Calculated properties

substrate-free HfO2 film 6 cation layers thick, cut parallel to the (101) plane of the tetragonal P42/nmc crystal, indexed on a 3.6 × 3.6 × 5.2 Å cell, bare, doped with 1 Be for Hf and 1 O vacancy per 45 Å² cell, dopants in the outermost cation layer
functional: r²SCAN+rVV10
remark: not checked against measurements; the doped film is only metastable
solution energy (taking up wurtzite BeO and giving off monoclinic HfO2): 1.014 eV per Be
change in the vacuum level difference across the slab relative to the undoped slab (surface closer to the dopants minus surface farther away): 0.08 eV